Calculated properties

According to rev-vdW-DF2, *Ni(CH2CHCH2)2 → *Ni(CH2CHCH2)(CH2CHCH) + *H on the Al/Ni-terminated NiAl(110) facet has a C-H distance in the transition state (breaking bond) of 1.79 Å, a magnitude of the transition state's imaginary frequency (rigid slab) of 687 cm-1, a net Bader charge on the adsorbate in the transition state of -1.19 e and a zero-point correction to the forward barrier of -0.13 eV.

According to r2SCAN + Boltzmann transport with a constant relaxation time, ScCuGe (P-62m, hexagonal) (structure optimized with r2SCAN) (remark: this method missed its lab check on Hall coefficients for a constant mean free path; the mean Hall coefficient's sign depends on the scattering that is assumed; so anisotropic that a polycrystal's value can lie far from the mean) has an ordinary weak-field Hall coefficient at 295 K (negative if electron-like) (field along a) of -11.9 ×10⁻¹⁰ m³/C, an ordinary weak-field Hall coefficient at 295 K (negative if electron-like) (field along c) of 48.9 ×10⁻¹⁰ m³/C and an ordinary weak-field Hall coefficient at 295 K (negative if electron-like) (averaged over directions) of 8.36 ×10⁻¹⁰ m³/C.

At the ωB97M-V//ωB97X-D3(BJ) level, the gas-phase dissociative ionization e⁻ + GaMe(nBu) → GaMe⁺ + nBu + 2 e⁻ (remark: not checked against measurements) shows a thermochemical threshold energy at 0 K of 9.01 eV.

According to ωB97M-V//ωB97X-D3(BJ), the gas-phase dissociation ZrMeCl2⁺ → ZrCl2⁺ + CH3 (remark: not checked against measurements) has a dissociation energy at 0 K of 3.06 eV.

According to HSE06, Se_i (intralayer) in free-standing monolayer 2H-MoSe2 has a most stable charge with Fermi level in mid gap of 0.00 e, a highest stable charge of 1 e and a lowest stable charge of -1 e.

According to PBE0-D3(BJ)//ωB97X-D3(BJ), the gas-phase dissociative ionization e⁻ + NiCl2(SMe2) → NiCl2⁺ + Me2S + 2 e⁻ (remark: not checked against measurements; a ground state's spin is unsure) has a thermochemical threshold energy at 0 K of 12.42 eV.

According to r2SCAN, AlN (wurtzite), Mg content 8.33% and Si content 8.33% of cation sites ((0001) film, +2% epitaxial strain, one Al40Mg4Si4N48 SQS supercell) (remark: not checked against measurements) has a lattice constant a of 3.175 Å and a lattice constant c of 4.930 Å.

At the r2SCAN+rVV10//rev-vdW-DF2 level, surface decomposition of Al(CH3)Cl* to Al(CH3)* + Cl* on the Al termination of θ-CuAl2(001) (remark: this method puts whole depositions too far uphill) shows a reaction energy (each species adsorbed separately) of 0.23 eV.

At the PBE0-D3(BJ)//ωB97X-D3(BJ) level, the removal of CO from gaseous HfF4(CO) to leave HfF4 (remark: not checked against measurements) shows a bond dissociation energy at 0 K of 0.29 eV.

At the harmonic transition-state theory on optB88-vdW//rev-vdW-DF2 level, CHOH* dissociation to CH* + OH* on Si-terminated MoSi2(112) (tetragonal phase) (remark: the same calculation in rev-vdW-DF2 missed its lab check on barriers; the surface itself rearranges) shows a log10 of the forward rate constant in s⁻¹ (200 °C) of 6.9, a log10 of the forward rate constant in s⁻¹ (300 °C) of 7.9, a log10 of the forward rate constant in s⁻¹ (400 °C) of 8.6 and a log10 of the backward rate constant in s⁻¹ (300 °C, per site at unit coverages) of -9.9.

At the RPBE-D3(0) on r2SCAN+rVV10 geometries level, one H2O molecule on free-standing monolayer 1H-MoS2 with two S vacancies, one in each face and as close as they can be (remark: r2SCAN+rVV10 missed its lab check on the few such cases measured; the molecule can also react with the sheet) shows an adsorption energy (in its physisorption well, negative if bound) of -0.172 eV.

According to HSE06 on r2SCAN+rVV10 geometries, wurtzite GaN with Mg on 8.33% of the cation sites and Hf on 8.33% of the cation sites ((0001) film at -2% biaxial strain, one quasi-random Ga40Mg4Hf4N48 cell) (remark: this method missed its lab check) has a theoretical band gap (counting any defect levels) of 3.16 eV.

At the r2SCAN level, Al at the fcc Cu Σ27(115)[1-10] symmetric tilt grain boundary (Cu-site substitution, d = 2.6 Å from the GB plane, GB area per solute 1.00 nm²) (remark: this method missed its lab check) shows a segregation energy from a substitutional site in bulk Cu (negative if bound) of -0.01 eV.

At the r2SCAN+rVV10//rev-vdW-DF2 level, SiH4(a) → SiH3(a) + H(a) on the Mo(110) surface with a preadsorbed fluorine density of 10.7 atoms/nm² (A = 1.12 nm²) (remark: the same calculation in rev-vdW-DF2 missed its lab check on clean surfaces' barriers; the layer rearranges into a higher form than its reference, and a lower one may exist; an adsorbed state may be short-lived; the layer has a lower arrangement that the search missed; the top lies below the separated reactants or products) shows a reverse activation barrier from the separately adsorbed products of 0.90 eV.

According to binary-encounter-Bethe (BEB) theory on Hartree-Fock orbitals with an ωB97M-V threshold, gaseous CF3CH=CF2 (name: 1,1,3,3,3-pentafluoropropene) (remark: not checked against measurements) has an electron energy at the peak of the ionization cross section of 117 eV.

At the r2SCAN + T-matrix and Boltzmann transport level, interstitial iron in zincblende Ge0.5Si0.5 (neutral defect with 2 unpaired electrons, host modeled as ordered) (remark: this method missed its lab check; leaves out scattering by the defect's spin or reorientation; the real, disordered material conducts heat much less well) shows a threshold defect concentration (lowering the lattice thermal conductivity at 300 K by 10%) of 1.2e+19 cm⁻³ and a threshold defect concentration (lowering the lattice thermal conductivity at 300 K by 50%) of 1.5e+20 cm⁻³.

At the r2SCAN level, interstitial carbon in 4H-SiC (P6_3mc, hexagonal) (overall spin moment 2 μB when the defect charge is 0, 1 μB when it is -1, metastable arrangement when it is -1) (remark: the spin is unsure; such values missed their lab check) shows an emission width at 0 K (hole capture at charge -1) of 0.40 eV.

According to RPBE at r2SCAN's lattice, interstitial hydrogen complexed with a substitutional platinum dopant in diamond cubic Si (charge +1, Cs symmetry, local vibrational mode: the highest of 2, mainly a stretch of Pt-H) (remark: the structure may be metastable in r2SCAN; may depend on the cell's size and k-points) has a harmonic wavenumber of 1697 cm-1.

According to ωB97M-V//ωB97X-D3(BJ), the gas-phase dissociation BEt2Cl⁻ → BEtCl⁻ + C2H5 (remark: not checked against measurements; the ion is at best metastable) has a dissociation energy at 0 K of 3.22 eV.

At the r2SCAN ΔSCF level, substitutional fluorine on the oxygen site complexed with substitutional aluminum on the gallium site in InGaZnO4 (P2/m, monoclinic) (Ga and Zn ordered in rows, charge +1, on the O site with 1 Ga at 1.94 Å and 3 In at 2.21 to 2.23 Å, atom: Al with 4 O at 1.77 to 1.91 Å and 1 F at 2.04 Å, part of the defect) (remark: such values missed their lab check, which had only other elements) shows a core-level Al 2p binding-energy shift (relative to Al on Ga's site at charge 0) of 0.53 eV, an initial-state part of the Al 2p shift (relative to Al on Ga's site at charge 0) of 0.45 eV and a final-state (screening) part of the Al 2p shift (relative to Al on Ga's site at charge 0) of 0.08 eV.

According to vdW-DF2, RuCp2 adsorbed on Co(0001), with a full layer of H in fcc hollows (adsorbed as the whole molecule, 1.19 per square nanometre) (remark: not checked against measurements) has an adsorption energy (negative if bound) of -0.51 eV.

At the r2SCAN level, an In atom (neighbours O at 2.12, 2.13, 2.16, 2.23, 2.28 and 2.28 Å; nearest metal In at 2.97 Å) in amorphous In-Zn-O with In:Zn = 5:1 (pristine structure from quench run 2) (remark: not checked against measurements; a learned potential made the glass) shows an initial-state In 1s binding-energy shift (relative to its element's mean in the defect-free film) of 0.00 eV.

According to scalar-relativistic LDA, an isolated Ar⁰–Ni⁰ atom pair (lowest potential curve found, separated-atom asymptote set to zero) (remark: not checked against measurements) has an interaction energy (0.5 Å apart) of 961.0 eV, an interaction energy (0.6 Å apart) of 522.8 eV, an interaction energy (0.7 Å apart) of 283.8 eV, an interaction energy (0.8 Å apart) of 161.7 eV, an interaction energy (0.9 Å apart) of 96.86 eV and an interaction energy (1 Å apart) of 60.04 eV.

According to PBEsol on r2SCAN geometries, glide on (111) with slip vector 1/2[1-10] in AlAs (F-43m, cubic) (shuffle-set slip, in-plane biaxial strain of −2% (negative = compressive)) (remark: not checked against measurements) has a unstable stacking fault energy (also relaxed sideways) of 829 mJ/m².

According to ωB97M-V/C-PCM//B3LYP-D4, ethylenediamine-promoted aqueous Si-Si hydrolysis in SiH2(SiH3)-SiH3 (Si cluster model) (explicit solvation by 3 further H2O, 1 mol dm⁻³ etchant, by an associative mechanism) (remark: this method missed its lab check) has a Gibbs energy barrier at 25 °C (largest rise from the reactants or any minimum reached first) of 74.6 kJ/mol and a log10 of the Eyring rate per bond in s⁻¹ (25 °C, 1 mol/L of etchant) of -0.3.

According to r2SCAN+rVV10, Al-substituted SrTiO3 perovskite (2 Al replacing Ti, 1 O vacancy, 4-f.u. cell) (most favorable arrangement found, cell and ions relaxed, space group P4/mmm, referred to pseudo-cubic axes a ≤ b ≤ c) (remark: this method missed its lab check; omits the quantum motion that keeps real SrTiO3 non-polar) has a soft-mode frequency along a of 122 cm-1, a soft-mode frequency along b of 122 cm-1, a soft-mode frequency along c of 129 cm-1, a soft-mode share of the ionic permittivity along a of 0.13, a soft-mode share of the ionic permittivity along b of 0.13 and a soft-mode share of the ionic permittivity along c of 0.76.

At the transition-state theory on r2SCAN+rVV10 level, (dimethylamino)trimethylsilane adsorbed on F/TiN(111) (1 ML, adsorbed at the next-layer N sites) (at a gas pressure of 10 Pa, in a 0.93 nm² simulation cell) (remark: not checked against measurements) shows a log10 of the equilibrium fractional coverage by the intact molecule, ignoring reactions (250 °C) of -8.5.

At the optB88-vdW//r2SCAN+rVV10 level, the reaction HfCl4 → HfCl3* + Cl* at a full inhibitor layer of (dimethylamino)trimethylsilane (bound by SiMe3(NMe2) → SiC5H14N* + ½ H2; 2.0 per nm²), less one molecule per cell, on pristine W(110) (supercell area of 1.48 nm²) (remark: not checked against measurements) shows a transition-state energy (relative to the separated reactants) of -3.09 eV, an activation barrier (from the adsorbed state) of 0.27 eV, a shift of the transition-state energy by the inhibitor (inhibited less uninhibited surface, each at its best site) of -0.65 eV and a reaction energy (from the separated reactants to the adsorbed products) of -3.14 eV.

According to RPBE//rev-vdW-DF2, splitting of chemisorbed AlHF into adsorbed AlF and a hydrogen adatom on Al-terminated Al3Ti(110) has an activation barrier from the adsorbed reactant of 0.35 eV.

At the r2SCAN+rVV10 level, an unsupported (112) nanosheet comprising 8 cationic layers of t-Hf0.5Zr0.5O2 (P42/nmc) (Miller indices referred to a 3.6 × 3.6 × 5.2 Å cell, alternating Hf and Zr planes, 3 O replaced by NH per 37 Å² cell on each surface) (remark: not checked against measurements) shows a mean bond length in cation layer 1 (counted from the surface, mean of both faces) of 2.138 Å, a mean bond length in cation layer 2 (counted from the surface, mean of both faces) of 2.141 Å, a mean bond length in cation layer 3 (counted from the surface, mean of both faces) of 2.167 Å and a mean bond length in cation layer 4 (counted from the surface, mean of both faces) of 2.144 Å.

At the rev-vdW-DF2 level, the reaction Ru(Me-amd)* → Ru(CH3NC(CH3)NCH2)* + H* on Al-terminated RuAl(100) (Me-amd: N,N'-dimethylacetamidinate) (remark: this method missed its lab check; the barrier may be too low, as DFT didn't follow the whole path) shows an activation barrier from the adsorbed reactant of 0.94 eV.

According to B2GP-PLYP-D3(BJ)//ωB97X-D3(BJ), the gas-phase dissociative electron attachment e⁻ + GaMe2Br → GaMe2⁻ + Br (remark: not checked against measurements) has a thermochemical threshold energy at 0 K of 3.20 eV.